Within DFT-HSE06, Pt on Si's site with added H near the interface of SiO2 on Si0.75Ge0.25(001) strained to Si (3.4 Å into the Si0.75Ge0.25 from interface 1) (remark: one site in one model) is found to have a net spin polarization N↑ − N↓ in charge state 0 of 1 μ_B and a Hirshfeld spin on the main spin-bearing atom, Pt, q = 0 of 0.23 μ_B.
polar orthorhombic (Pca21) ZrO2 with Sr on 6.25% of the cation sites and compensating vacancies on 3.12% of the O sites (clamped to the polar phase's (001) plane at 0% biaxial strain, in its own lowest orientation, one quasi-random Zr30Sr2O62 cell) was studied in r²SCAN+rVV10 (remark: not checked against measurements), where its energy relative to the polar orthorhombic Pca2_1 film equals 0.0 meV per formula unit.
A complex of Cr at an interstitial site and substitutional B in diamond cubic silicon (No. 227) (charge +1, Cs but nearly C3v symmetry, atom: the defect's B, with 4 Si and 1 Cr as neighbours) was studied in DFT-r2SCAN (remark: a nearby empty level may soften the modes too much), where its on-site IFC along the stiffest principal axis (rest of the lattice fixed) equals 15.5 eV/Å², its on-site IFC (intermediate axis, other atoms fixed) equals 9.03 eV/Å² and its on-site IFC (softest axis, other atoms fixed) equals 8.06 eV/Å².
Within r²SCAN on r²SCAN+rVV10 geometries, an F atom (bonded to Ta of the surface) of reacted CF3 (split into CF2 (on Ta) and F (on Ta)) on structurally distorted (100)-oriented cubic TaN with a bare surface (coverage 0.65 per nm²) (remark: the thin slab distorts; the surface is metastable, as it has a lower form; other products may be lower) is found to have a Bader effective charge of fluorine in the ground state of -0.69 e, a Bader charge on core-ionised F, counting the hole's positive charge of 0.00 e and an adsorbate's uptake of Bader electrons in response to core ionisation (overstates the charge transfer) of 0.33.
Within DFT-HSE06, the O interstitial near the SiO2/Si(001) interface (model 3) (0.1 Å into the Si from interface 1, bonded to 2 Si at charge 0, bonded to 2 Si at charge -2, Fermi level at the VBM of Si, against O2 molecules) (remark: one site in one model; not checked against measurements) is found to have a defect formation energy in charge state 0 of -3.88 eV.
Within rev-vdW-DF2, the reaction Al(CH3)2Cl* → Al(CH3)2* + Cl* on Al-terminated θ-CuAl2(001) precovered with 2.2 Me-amd per nm² (1.83 nm² cell, Me-amd: N,N'-dimethylacetamidinate) (remark: this method missed its lab check on clean surfaces' barriers; the layer has a lower arrangement that the search missed; counts from the reactant's rearranged layer; the top may be too high, as its layer is in a higher form than the reactant's) is found to have an E_TS − E(gas-phase reactant) of -1.09 eV.
gaseous SbCl (name: antimony monochloride) was studied in G0W0@ωB97X-D3(BJ)//ωB97X-D3(BJ) (remark: not checked against measurements), where its binding energy of occupied level 7, counted from the highest, with levels of like energy grouped equals 17.7 eV and its binding energy of occupied level 8, counted from the highest, with levels of like energy grouped equals 24.9 eV.
Within RPBE, a Si₂Ge≡Si• centre near the HfO2/SiO2/Si0.75Ge0.25(001) interface, Si0.75Ge0.25 pseudomorphically strained to Si (0.4 Å into the Si0.75Ge0.25 from interface 1, the upper (001) face of Si0.75Ge0.25 against SiO2, total charge 0, reaction: Si-H + H′2 → Si-H′ + HH′) (remark: one path at one site in one model; more than one step, with one saddle converged; the same calculation in HSE06 missed its lab check) is found to have a transition-state energy relative to the isolated neutral passivated site and gas-phase H2 of 2.61 eV.